A Ru atom occupying a Hf lattice site (Ru(Hf)) in monoclinic HfO2 (charge +1, spin 3/2, about C1 symmetry, nucleus: O with 3 Hf at 2.06 to 2.12 Å, 2.76 Å from the atom with the most spin) was studied in HSE, where its smallest-magnitude principal value of the ¹⁷O hyperfine tensor equals -1.02 MHz, its ¹⁷O A-tensor eigenvalue of intermediate magnitude equals -1.05 MHz, its principal component of A(¹⁷O) with the largest absolute value equals -6.76 MHz and its core contribution to the ¹⁷O Fermi contact term equals 1.25 MHz.

The complex formed by a C atom occupying a Si lattice site and a P atom occupying a Si lattice site (C(Si)–P(Si)) in alpha-quartz SiO2 (charge 0, spin 1/2, about C1 symmetry, nucleus: O with 1 C at 1.35 Å and 1 Si at 1.62 Å, 1.35 Å from the atom with the most spin) was studied in HSE (remark: this charge is never the stable one), where its smallest-magnitude principal value of the ¹⁷O hyperfine tensor equals -2.07 MHz, its ¹⁷O A-tensor eigenvalue of intermediate magnitude equals -3.13 MHz, its principal component of A(¹⁷O) with the largest absolute value equals -52.0 MHz and its core contribution to the ¹⁷O Fermi contact term equals 11.6 MHz.

Interstitial O (O(i)) in sapphire (Al2O3) (charge +2, spin 1, about C1 symmetry, nucleus: O with 4 Al at 1.91 to 2.18 Å and 1 O at 2.11 Å, 2.11 Å from the atom with the most spin) was studied in HSE (remark: a lower, rearranged state exists; the ground state is unsure), where its smallest-magnitude principal value of the ¹⁷O hyperfine tensor equals 25.2 MHz, its ¹⁷O A-tensor eigenvalue of intermediate magnitude equals 25.5 MHz, its principal component of A(¹⁷O) with the largest absolute value equals -129 MHz and its core contribution to the ¹⁷O Fermi contact term equals 43.3 MHz.